Ag2TeCl6 (R-3), sheet, 1 layer | r2SCAN+D3(BJ) (remark: doubtful) | calculated energy band gap 2.79 eV
Ta$_{2}$Co$_{2}$AlSb (I$\bar{4}$2d), (110) surface, 10.2 Å film | r2SCAN+rVV10 | EA 4.39 eV
BaAgBi (P4/nmm), (100) surface, 7.5 Å film | HISS+SOC | calculated energy band gap 0.57 eV
Al4PAs3 (P3m1) | r²SCAN | hole eff. mass (directional harmonic avg.) 0.355 m0
Mo$_{2}$VS$_{3}$Se$_{3}$ (Cm) | rev-vdW-DF2 | V/N 18.8 A^3/atom
HgZn$_{2}$SSe$_{2}$ (Cm) | HISS | calculated energy band gap 1.80 eV
In3Al4P2As5 (Cm) | HSE12 | calculated largest energy gap near the Fermi level 2.333 eV | calculated ε(lowest unoccupied) − ε(highest occupied) 2.333 eV
L12 PdCu3 (Pm-3m) | HSE12s | electronic density of states near the Fermi level (within about 0.4 eV) 0.221 states/eV per atom
Zr$_{6}$RhAl$_{2}$ (P$\bar{6}$2m), germanium substitutional on aluminum, 1 in 6 | HSE | electronic density of states near the Fermi level (within about 0.4 eV) 0.768 states/eV per atom
Ti$_{5}$Ge$_{3}$O (P6$_{3}$/mcm) | DFT-LDA | electronic density of states near the Fermi level (within about 0.4 eV) 0.592 states/eV per atom
CsNaHgTe2 (I-4m2) | r²SCAN | hole eff. mass (directional harmonic avg.) 0.297 m0
elemental sodium (Na) (Im$\bar{3}$m), (111) surface, 4.8 Å film | r2SCAN+D3(BJ) (remark: doubtful: it includes the strain energy of another functional's geometry) | γ$_{surf}$ 0.30 J/m2 [observed: Na (Im-3m): mean surface energy 0.28 J/m²]
LaCo$_{2}$AsN (Cmcm), (100) surface, 3.7 Å film | GGA-PBEsol | electronic density of states near the Fermi level (within about 0.2 eV) 0.831 states/eV per atom | spin polarization near the Fermi level 4.49 % | maximum atom-resolved spin moment 0.292 μ_B
Ru$_{4}$Ir$_{4}$Co (I4/mmm), neutral cobalt on the ruthenium site, 27-atom cell, from the pure elements | PET-OMat-S (machine-learned potential) | ΔE$_{f}$ 0.23 eV
HfNbCSn, (10$\bar{1}$0) thin film, about 8 Å thick, with Al for the outermost Sn | HSE | workfunction 3.85 eV
Ti4NiAg (P4/mmm) | EAM (force field) | arithmetic mean of the Voigt and Reuss shear moduli 34.28 GPa | VRH-averaged elastic modulus E 92.69 GPa | elastic stiffness coefficient c$_{11}$ 141.8 GPa | elastic stiffness coefficient c$_{12}$ 68.70 GPa | elastic stiffness coefficient c$_{13}$ 99.46 GPa | elastic stiffness coefficient c$_{33}$ 124.8 GPa
Pb2Cd2SnSe5 (R-3m), (010) surface, 8.4 Å film | DFT-LDA (remark: doubtful: it includes the strain energy of another functional's geometry) | γ$_{surf}$ 0.46 J/m2
Hf$_{4}$CoBi$_{2}$ (C2/c), iridium substitutional on cobalt, 1 in 4 | vdW-DF2 (remark: doubtful: it includes the strain energy of another functional's geometry) | ΔE$_{sub}$ -1.04 eV
monoclinic CdCu2GeSSe3 (Cm), (010) slab, d_slab = 16.0 Å | AM05 | ionization potential (IP) 5.08 eV
YCuSe$_{2}$ (P2$_{1}$/c), hafnium substitutional on yttrium, 1 in 8 | HSE | calculated largest energy gap near the Fermi level 1.509 eV | calculated ε(lowest unoccupied) − ε(highest occupied) 0.000 eV
CaCuSn (Pnma), In substituting for Sn, 1 in 8 | r²SCAN | unit cell dimension a 7.393 Å | length of lattice vector b 4.559 Å | length of lattice vector c 7.850 Å | average distance from the dopant site to its 4 nearest neighbors 2.736 Å | relative change in volume per atom 0.120 %
MgCu$_{8}$In$_{3}$ (Cm), cadmium substitutional on indium (next to 12 Cu, 1 In and 3 Mg), 1 in 9 | HISS | electronic density of states near the Fermi level (within about 0.4 eV) 0.294 states/eV per atom
Sc$_{2}$TiZn$_{3}$ (P4/mmm) | PET-MAD-S 1.6 (machine-learned potential) | frequency of the lowest Γ-point optical mode (negative values denote imaginary frequencies) 105.1 cm^-1
VWSi4 (P4/mmm) | PET-MAD-S 1.6 (machine-learned potential) | bulk modulus K 199 GPa